DFT results

compound  system  functional  remark  Fermi-referenced Ir 4f7/2 XPS binding energy calibrated to a single measured peak [eV]  ΔE_B(Ir 4f7/2) relative to the substrate line [eV]  Ir 4f7/2 CLS in the initial-state approximation, relative to the substrate peak [eV]  screening component of the substrate-referenced iridium 4f7/2 binding-energy shift [eV]
Ir(111), with a quarter layer of O in fcc hollows (2×2)  surface Ir atom (bonded to H and 9 Ir; 1.2 Å below the adsorbate-free surface's top heavy atom) beside intact adsorbed SiHMe3, coverage 0.98 per nm²  r2SCAN ΔSCF on r2SCAN+rVV10 geometries  its lab check passed, but had no case like this; at best metastable, as a reacted form is lower  60.47  -0.34  -0.47  0.13